Nb4Ga2N in No. 55 by DFT (r2SCAN) → mean interband ε″ (800–2500 nm) 32
Ag7Au4Sb in No. 12 by DFT (r2SCAN) → mean interband ε″ (800–2500 nm) 48
Ca2CuIn6Sn2 in No. 123 by DFT (r2SCAN) → mean interband ε″ (800–2500 nm) 58
Tb3Ru2Ge3 in No. 63 by DFT (r2SCAN) → mean interband ε″ (800–2500 nm) 26
Pt3SnBi2 in No. 63 by DFT (r2SCAN) → mean interband ε″ (800–2500 nm) 65
CuAu2Zn in P4/mmm by DFT (r2SCAN) → mean interband ε″ (800–2500 nm) 19
Sc3AgC in No. 74 by DFT (r2SCAN) → mean interband ε″ (800–2500 nm) 18
LaCuAl2Si in No. 107 by DFT (r2SCAN) → mean interband ε″ (800–2500 nm) 42
CaNiSb in No. 109 by DFT (r2SCAN) → mean interband ε″ (800–2500 nm) 16
ordered Mg2IrSn0.5Si0.5 in No. 187 by DFT (r2SCAN) → mean interband ε″ (800–2500 nm) 12
MgRuZn6 in C2/m by DFT (r2SCAN) → mean interband ε″ (800–2500 nm) 28
VNiIrGa in No. 119 by DFT (r2SCAN) → mean interband ε″ (800–2500 nm) 37